Simulation summary

formula; symmetry; functional; volume [Å³ per atom]
ordered In0.8Ga0.2N; I-4, #82; r2SCAN+D4; 14.5